Within DFT-HSE06, La2SeS2 in Pnma is found to have a calculated E_gap of 1.47 eV. lanarkite-type Pb2O(SeO4) was studied in an optimally tuned hybrid with spin-orbit coupling, where its calculated E_gap equals 4.06 eV.